the monoclinic Al<sub>2</sub>Cu (010) surface (P2<sub>1</sub>/m, No. 11) (7.0-Å-thick slab) was studied in r2SCAN+D4, where its work function equals 4.19 eV. A neutral Sb antisite on the Bi site in cubic PtBiSb (P2<sub>1</sub>3, No. 198) (calculated in a cell of 24 atoms) was studied in r2SCAN, where its density of states within about 0.4 eV of the Fermi level equals 0.235 states/eV per atom. triclinic Ti<sub>2</sub>TaSi<sub>5</sub>Ge (P1, No. 1) was studied in r2SCAN, where its formation energy equals -0.48 eV/atom. Within SCAN, a Ge substitutional on Al (site 2 of 2) in thiogallate-type CdAl<sub>2</sub>S<sub>4</sub> (1 of 10 replaced) (remark: doubtful: it includes the strain energy of another functional's geometry) is found to have a substitution energy of 3.43 eV.